DFT results

HSEsol predicts that AgSn2 (Fm-3m) (+1.6% biaxial strain in the (111) plane) has a volume of 24.6 Å³/atom.

SevenNet-l3i5 (machine-learned potential) gives MgZr₄Ag (P4/mmm, no. 123) an elastic constant C44 of 45.80 GPa, a Poisson's ratio (Hill average) of 0.363, a longitudinal speed of sound in a polycrystal of 4.158 km/s, a transverse speed of sound in a polycrystal of 1.929 km/s and an elastic Debye temperature of 230.1 K.

GGA-PBEsol predicts that MoW₂N₆ (C222, no. 21) (at 1 GPa) has a lowest optical phonon at the zone centre (negative if imaginary) of 13.74 cm⁻¹.

HSE gives RbCl₂F (P4/mmm, no. 123) (+1% uniaxial strain along [100], other dimensions held) a mean distance to the nearest neighbour of 2.346 Å, a shortest distance from Cl to its first shell of neighbours of 2.029 Å and a longest distance from Cl to its first shell of neighbours of 2.029 Å.